With r²SCAN, we obtain for (Gd, Nb) co-doped monoclinic HfO<sub>2</sub> (P21/c) with 3.12% Gd and 3.12% Nb on the cation sites (stress-free, one quasi-random Hf30GdNbO64 cell) (remark: not checked against measurements) an energy relative to the polar Pca21 phase of -55.9 meV per formula unit.